DFT results

Within AM05, the neutral platinum vacancy (V_Pt) (site 1 of 3) in rhombohedral Cu3Pt5 (space group R-3m) (copper-rich, 32 atoms/cell) (remark: doubtful: it includes the strain energy of another functional's geometry) is found to have an energy of formation of 1.68 eV.

A (11-20)-oriented surface of rhombohedral InHfSe2 (space group R3m) (5.4 Å thick layer) was studied in DFT-HSE06, where its theoretical electronic band gap equals 0.00 eV.

Within rev-vdW-DF2, tellurium replacing selenium (Te_Se) (next to 3 Mo) in orthorhombic Mo3NbS4Se4 (space group Pmm2) (site fraction 1/8) is found to have a DOS near E_F (about ±0.4 eV) of 0.339 states/eV per atom.

Within DFT-PBEsol, the neutral barium vacancy (V_Ba) in orthorhombic Al2BaO4 (space group Ama2) (42-atom simulation cell) is found to have a total spin magnetic moment of the cell of 1.997 Bohr magnetons and a highest spin magnetic moment among all atomic sites of 0.205 Bohr magnetons.

Within GAM, the (110) surface of NiGe2 (space group Fm-3m) (10.0 Å film) is found to have a DOS near E_F (about ±0.2 eV) of 0.377 states/eV per atom.

The (110) surface of Ca2Ge3O8 (space group C2/m) (5.1 Å film) was studied in HISS, where its theoretical minimum direct band gap equals 5.844 eV.

A (010)-oriented surface of orthorhombic Fe3B4 (space group Immm) (5.9 Å thick layer) was studied in DFT-HSE06 (remark: doubtful), where its work function φ equals 5.11 eV.

tetragonal Ni3Pt4V (space group I4/mmm) was studied in DFT-r2SCAN (remark: doubtful), where its DOS near E_F (about ±0.4 eV) equals 1.069 states/eV per atom, its spin polarisation near the Fermi level equals -53.69 % and its highest spin magnetic moment among all atomic sites equals 0.881 Bohr magnetons.